DFT results

| Crystal | Space group | Theory | Remark | Result |
|---|---|---|---|---|
| Li6Au3In intermetallic | P21/m | DFT-r2SCAN | - | r.m.s. velocity on the Fermi surface 5.71 10⁵ m/s; plasma frequency along the a axis 3.42 eV; ħω_p,b 4.27 eV; unscreened plasma frequency along c 2.88 eV |
| PrZnGa3 intermetallic | I4mm | DFT-r2SCAN | - | volume per atom 19.4 Å^3/atom |
| scandium tin nitride Sc3SnN2 | P63/mmc | DFT-PBEsol | - | phonon-limited resistivity along the most conductive direction at 300 K 9.29 micro-ohm cm; ratio of the largest to the smallest principal resistivity 6.77; Ziman resistivity ρe-ph at T = 77 K 1.28 micro-ohm cm; temperature coefficient of resistivity (TCR) due to electron-phonon scattering at 300 K 0.427 % per K; τ_Drude(300 K) 28.2 fs; plasma frequency (PBEsol) 3.66 eV |
| chromium uranate | Pbcn | DFT-r2SCAN | without scattering by spins | κL along a at 300 K (BTE, r2SCAN) 12.77 W m⁻¹ K⁻¹; κL along b at 300 K (r2SCAN, phonon BTE) 7.07 W m⁻¹ K⁻¹; lattice contribution to the c-axis thermal conductivity at 300 K from Boltzmann transport theory at the r2SCAN level 11.51 W m⁻¹ K⁻¹; isotopically pure average lattice thermal conductivity at 300 K (r2SCAN, BTE) 10.50 W m⁻¹ K⁻¹; LTC in the direction of easiest heat flow at 300 K from the phonon Boltzmann equation at the r2SCAN level 12.77 W m⁻¹ K⁻¹ |